Formula; Case; Theory; Remark; Formation energy relative to H2(g) [eV]
atomic H adsorbed on Al/Ni-terminated NiAl(110) precovered with 1.8 Ni(Cp) per nm²; in-plane cell area 1.64 nm²; rev-vdW-DF2; this method missed its lab check on clean surfaces; -0.40